According to DFT (PBE), VTiP (space group Pnma) has a largest spin moment on one atom of 0.000 μB.
At the hybrid DFT (HSE06) level, Al4Ba2AsP3 (space group P21) (under uniaxial strain of -0.5% in the [100] direction) shows a calculated smallest direct gap of 1.665 eV.